Computed values

At the GGA-PBE level, Ta₆V₃Ni₃C₂ (Imm2) shows a net magnetization of 0.00 μ_B/atom.

At the GGA-PBEsol level, GdCo₃B₂ (P6/mmm) shows a net magnetization of 1.16 μ_B/atom. As measured, GdCo3B2 (P6/mmm) has a saturation moment per atom of 1.15 μB.

At the PBE+U level, wolframite-type MnReO₄ shows a net magnetization of 0.00 μ_B/atom.

According to PBE+U, wolframite-type MnWO₄ (ferromagnetic (001) sheets with alternating magnetization) has a net magnetization of 0.00 μ_B/atom.

At the LDA (VWN) level, FeIn₂ (Fmmm) (fixed FeSn₂ cell) shows a net magnetization of 0.00 μ_B/atom.

At the HSEsol level, NdOBr (P4/nmm) (remark: not the ground state) shows a net magnetization of 1.00 μ_B/atom.

At the GGA-PBEsol level, NaCrO₂ (C2/m) ((001)-plane biaxial strain: +3%, cell clamped out of plane) shows a net magnetization of 0.00 μ_B/atom.

At the GGA-PBE level, HfVN2 (P4/mmm) (remark: not the ground state; doubtful) shows a net magnetization of 0.34 μ_B/atom.